First-principles data

NpLiBr4 (space group Imma); HSE06; theoretical band gap 3.51 eV
Gd2Ge2O7 (space group P-1); HSE06; theoretical band gap 5.27 eV
RbAg2Hg2F7 (space group Immm); HSE06; theoretical band gap 1.48 eV
Ag4Ce3Ge4 (space group Immm); HSE06; theoretical band gap 0.00 eV
CaAs4 (space group P41212); r2SCAN+rVV10; theoretical band gap 1.24 eV
Rb3PuO4 (space group P2/c); HSE06; theoretical band gap 2.79 eV
In2Hg3S6 (space group R3); HSE06; theoretical band gap 1.51 eV
BaPoO3 (space group P21/m); r2SCAN; theoretical band gap 1.82 eV
PdZn3Rb2F12 (space group R-3m); HSE06; theoretical band gap 2.66 eV
VBeNaS3 (space group Cmcm); HSE06; theoretical band gap 1.81 eV
Fe4OF6 (space group P-1); r2SCAN+U; theoretical band gap 2.40 eV
SnNi2Se3 (space group P-3m1); HSE06; theoretical band gap 0.00 eV
C12H12O7 (space group P-1); HSE06; theoretical band gap 4.13 eV
CeCaRb2S4 (space group P2/m); r2SCAN+rVV10; theoretical band gap 1.20 eV
MnLiRbI4 (space group I-4); HSE06; theoretical band gap 4.07 eV
Cs2LaNdSe4 (space group P2/m); HSE06 (remark: 4f levels left out); theoretical band gap 2.72 eV
Ce3BiO4Cl4 (space group Pmm2); r2SCAN+U; theoretical band gap 1.49 eV
Bi2Sr5O2 (space group P4/mmm); GW (G₀W₀@r2SCAN); theoretical band gap 1.71 eV
Zr3PbO8 (space group I-42m); GW (G₀W₀@r2SCAN); theoretical band gap 3.75 eV
Ba3MnTi2O9 (space group P-3m1); HSE06; theoretical band gap 2.90 eV
UK3O2F5 (space group I41/a); HSE06; theoretical band gap 5.18 eV
CrFe2Se4 (space group Cm); HSE06; theoretical band gap 0.78 eV
CdRaOSe (space group P63mc); HSE06; theoretical band gap 2.44 eV
C7H8N4 (space group P21212); r2SCAN+rVV10; theoretical band gap 4.63 eV
Ge8Te7Se (space group R3m); HSE06; theoretical band gap 0.62 eV
BeRb3Cl5 (space group I4/mcm); HSE06; theoretical band gap 6.62 eV
C14H18N2O3S (space group P-1); r2SCAN+rVV10; theoretical band gap 2.75 eV
Sb2CNH3F14 (space group P21/m); HSE06; theoretical band gap 7.22 eV
CuCoSc4 (space group P4/mmm); r2SCAN; theoretical band gap 0.00 eV
Sn2MnBiSe5 (space group Cmc21); HSE06; theoretical band gap 0.00 eV
C3H8INO2 (space group P21/c); HSE06; theoretical band gap 5.01 eV
Bi2O3 (space group P1); HSE06; theoretical band gap 2.64 eV; vs experiment: Bi2O3 (α, monoclinic, P21/c): band gap 2.85 eV